Computed values

4H-SiC, vacancy on the Si sublattice paired with substitutional P on the C site (VSi–PC) | HSE06 (remark: P_C–v_Si(-1) can rearrange into a lower defect; P_C–v_Si can rearrange into a lower defect) | transition level above valence band (-1/-2): 2.59 eV | transition level below conduction band (-1/-2): 0.55 eV
Ag2MgGeO4 (I-4), Co on Mg's site | HSE06 (remark: further charges may be stable) | transition level above valence band (+1/0): 0.83 eV | transition level below conduction band (+1/0): 1.15 eV
TmOI (P4/nmm), substitutional Mg on the Tm site (MgTm) | r2SCAN+rVV10 with HSE06 band edges (remark: further charges may be stable; 4f levels left out) | transition level above valence band (0/-1): 0.70 eV | transition level below conduction band (0/-1): 3.57 eV
double perovskite TaInSr$_{2}$O$_{6}$, substitutional Ti on the Ta site (TiTa) | r2SCAN with HSE06 band edges (remark: further charges may be stable) | transition level above valence band (0/-1): 1.18 eV | transition level below conduction band (0/-1): 4.66 eV | transition level above valence band (-1/-2): 5.48 eV | transition level below conduction band (-1/-2): 0.36 eV
ZrBaN$_{2}$ (P4/nmm), substitutional vanadium on the Zr site | r2SCAN with HSE06 band edges (remark: further charges may be stable) | transition level above valence band (+1/0): 1.52 eV | transition level below conduction band (+1/0): 0.55 eV
In$_{3}$YS$_{6}$ (P2$_{1}$/m), Y antisite on the In site (YIn), 2e site (0.98, 0.25, 0.7) | HSE06 (remark: further charges may be stable) | transition level above valence band (+2/0): 0.05 eV | transition level below conduction band (+2/0): 1.92 eV
m-HfO$_{2}$, substitutional Sn on the Hf site paired with substitutional Ca on the Hf site (SnHf–CaHf) | r²SCAN (remark: the host may rearrange around Ca_Hf–Sn_Hf(0)) | transition level above valence band (0/-2): 0.50 eV
Ga$_{4}$CdAs$_{4}$S (R3m), vacancy on the S sublattice (VS) | HSE06 | transition level above valence band (+2/0): 0.13 eV | transition level below conduction band (+2/0): 1.11 eV